Simulation summary

Compound	Symmetry	Method	Average volume per atom [Å3/atom]
ZnSn3	P63/mmc	LDA	23
ReMoO6	Pmm2	MACE-MPA-0 (machine-learned potential)	14